[diffusion Monte Carlo on cohesion (with LDA's fixed nodes, against r2SCAN)] bromellite (beryllium oxide): diffusion Monte Carlo correction to the cohesive energy = -0.20 eV/atom
[diffusion Monte Carlo on cohesion (with LDA's fixed nodes, against r2SCAN)] Cs2KSbBr6 in Fm-3m: diffusion Monte Carlo correction to the cohesive energy = 0.04 eV/atom
[diffusion Monte Carlo on cohesion (with LDA's fixed nodes, against r2SCAN)] rhombohedral BaO₈P₂Sr₂ in R-3m, rhombohedral: diffusion Monte Carlo correction to the cohesive energy = -0.03 eV/atom
[diffusion Monte Carlo on cohesion (with LDA's fixed nodes, against r2SCAN)] monoclinic KS₂Sb in C2/c, monoclinic: diffusion Monte Carlo correction to the cohesive energy = -0.01 eV/atom
[diffusion Monte Carlo on cohesion (with LDA's fixed nodes, against r2SCAN)] monoclinic ordered Cs₀.₅Na₀.₅B₅O₉H₂ in Pc, monoclinic: diffusion Monte Carlo correction to the cohesive energy = -0.01 eV/atom
[diffusion Monte Carlo on cohesion (with LDA's fixed nodes, against r2SCAN)] monoclinic Br₂CN₂Sr₂ in C2/m, monoclinic: diffusion Monte Carlo correction to the cohesive energy = 0.02 eV/atom
[diffusion Monte Carlo on cohesion (with LDA's fixed nodes, against r2SCAN)] kalistrontite (potassium strontium sulfate): diffusion Monte Carlo correction to the cohesive energy = -0.07 eV/atom
[diffusion Monte Carlo on cohesion (with LDA's fixed nodes, against r2SCAN+rVV10)] half-Heusler LiMgSb: diffusion Monte Carlo correction to the cohesive energy = -0.15 eV/atom
[diffusion Monte Carlo on cohesion (with LDA's fixed nodes, against r2SCAN)] monoclinic F₂Mg₅O₈Si₂ in P2₁/c, monoclinic: diffusion Monte Carlo correction to the cohesive energy = -0.03 eV/atom
[diffusion Monte Carlo on cohesion (with LDA's fixed nodes, against r2SCAN)] monoclinic BRb₃S₃ in P2₁/c, monoclinic: diffusion Monte Carlo correction to the cohesive energy = 0.04 eV/atom
[diffusion Monte Carlo on cohesion (with LDA's fixed nodes, against r2SCAN)] calcium ferrite-type CaAl2O4 in Pnma: diffusion Monte Carlo correction to the cohesive energy = 0.00 eV/atom
[diffusion Monte Carlo on cohesion (with LDA's fixed nodes, against r2SCAN)] Zr2N2S in P-3m1: diffusion Monte Carlo correction to the cohesive energy = 0.13 eV/atom
[diffusion Monte Carlo on cohesion (with LDA's fixed nodes, against r2SCAN)] orthorhombic BaMgO₄Sr₂ in Cmmm, orthorhombic: diffusion Monte Carlo correction to the cohesive energy = -0.13 eV/atom
[diffusion Monte Carlo on cohesion (with LDA's fixed nodes, against r2SCAN)] K2Se2 in P-62m: diffusion Monte Carlo correction to the cohesive energy = 0.03 eV/atom
[diffusion Monte Carlo on cohesion (with LDA's fixed nodes, against r2SCAN)] orthorhombic BaSi2 in Pnma: diffusion Monte Carlo correction to the cohesive energy = -0.18 eV/atom
[diffusion Monte Carlo on cohesion (with LDA's fixed nodes, against r2SCAN)] orthorhombic B₂C₆Ca in Fmm2, orthorhombic: diffusion Monte Carlo correction to the cohesive energy = -0.05 eV/atom